Compound & Space group & Case & Theory & Magnetization M [μB per atom] \\
\hline
Mn2AlB2 MAB phase & Cmmm & +2.4% uniaxial strain along [100] & DFT (r2SCAN) & 0.85 \\
NiCu & Pm-3m & - & DFT (PBEsol) & 0.10 \\
BaCaV2O6 & P-6m2 & - & DFT (LDA) & 0.04 \\
TiVO$_{4}$ & Cmmm, No. 65 & -2.4% (100) biaxial strain & PBE+U & 0.17 \\